r²SCAN predicts that LaScIr (space group P4/nmm) has a net moment of 0.00 μB/atom.
r²SCAN predicts that Zr6CN3 (space group R3) has a net moment of 0.00 μB/atom.
r2SCAN+rVV10 predicts that BaMg2Bi2 (space group P-3m1) has a net moment of 0.00 μB/atom.
r2SCAN+rVV10 gives ordered Hg0.5Zn0.5GeAs2 (space group I-4) a net moment of 0.00 μB/atom.